Computed values

When potassium platinum telluride (K2PtTe2) (Immm) is calculated with r2SCAN+rVV10, the energy above the convex hull is 0.0 meV atom⁻¹, the cohesive energy is 3.53 eV atom⁻¹, the mass per unit volume is 5.53 g/cm3 and the ΔEf with SOC is -0.908 eV atom⁻¹.
We ran HSE06 + SOC on n-type carriers in barium iridium sulfide (BaIr4S8) (C2/m) and found that its Seebeck coefficient α for a doping density of 1e+18/cm³ at 300 K is -602 μV K⁻¹, its Seebeck coefficient α for a doping density of 1e+19/cm³ at 300 K is -404 μV K⁻¹, its Seebeck coefficient α for a doping density of 1e+20/cm³ at 300 K is -211 μV K⁻¹ and its Seebeck coefficient α for a doping density of 1e+21/cm³ at 300 K is -71 μV K⁻¹.